DFT results

formula  symmetry  case  functional  remark  result
GaGeO₃  P3̄1m  -3.6% strain applied along the [112̄0] axis  HSE06 hybrid DFT  -  calculated Eg 4.12 eV
CaLa₂Zn  P4/mmm  -  PET-OMat-S (machine-learned potential)  -  lowest zone-center optical phonon frequency (negative if imaginary) 71.81 cm-1
TiSn₃S₆Te₂  P3m1  -  r2SCAN+D3(BJ)  -  lowest zone-center optical phonon frequency (negative if imaginary) 16.05 cm-1
Sr₂CaAlN₃  P4/mmm  -  rVV10  -  electronic DOS in a window of about ±0.2 eV centered on the Fermi energy 0.152 states/eV per atom
LiNaAl₂S₄  I4̄  -  DFT-LDA  doubtful: it includes the strain energy of another functional's geometry  ΔHf -1.32 eV per atom
GeSnTeSe  Cm  -  r2SCAN meta-GGA  doubtful  directional harmonic mean hole mass ⟨1/mh*⟩⁻¹ 0.268 m_0
GeBiTe₃  R3̄  -  r2SCAN+D3(BJ)-ATM  -  lowest zone-center optical phonon frequency (negative if imaginary) 29.95 cm-1
Mg₆GeO₈  Fm3̄m  biaxially strained by -4.5% in the (001) plane, cell otherwise fixed  r2SCAN0  -  calculated Eg 7.99 eV
LaNi4Si  Cmmm  -  HSE06 hybrid DFT  -  calculated Eg 0.00 eV
CdAl₄P₄S  R3m  -  r2SCAN+D4  -  calculated direct gap Eg,dir 2.888 eV
Y₃SeP₂  Immm  -  PET-OMat-S (machine-learned potential)  -  lowest zone-center optical phonon frequency (negative if imaginary) 103.5 cm-1
GaAl₅P₆  P4̄m2  pressure: 3 GPa  DFT (PBEsol)  without LO-TO splitting  highest optical phonon frequency at Γ 494 cm-1
ZnReO₃  R3̄  -  DFT (PBEsol)  -  electron effective mass 1.31 m_0
Pb4Ge3Si3  Imm2  -  HISS  -  electronic DOS in a window of about ±0.2 eV centered on the Fermi energy 0.095 states/eV per atom
NbPtMo₂S₈  P6̄m2  -  r2SCAN+D3(BJ)  -  elastic stiffness constant C33 50.19 GPa; elastic stiffness constant C44 11.94 GPa; ν (Hill average) 0.276
La₃RuZn₂  P4/mmm  -  DFT (PBEsol)  -  volume 24.0 Å³ per atom